Formula	Functional	Remark	Result
CH₃N* → CH₃* + N* on the Si-terminated CoSi₂(111) surface	harmonic transition-state theory on r2SCAN+rVV10//rev-vdW-DF2	the same calculation in rev-vdW-DF2 missed its lab check on barriers; the surface itself rearranges	lg(k_fwd/s⁻¹) at 200 °C -11.4; lg(k_fwd/s⁻¹) at 300 °C -7.1; lg(k_fwd/s⁻¹) at 400 °C -4.2
CH₃CH(CH₃)CH₂C(CH₃)CH₃* → CH₃CH(CH₃)CHC(CH₃)CH₃* + H* on Ru(101̄5)	harmonic transition-state theory on RPBE//rev-vdW-DF2	-	lg(k_fwd/s⁻¹) at 200 °C 13.0; lg(k_fwd/s⁻¹) at 300 °C 13.1; lg(k_fwd/s⁻¹) at 400 °C 13.1; log10 kb (s⁻¹ per site, unit coverages) at 300 °C 5.7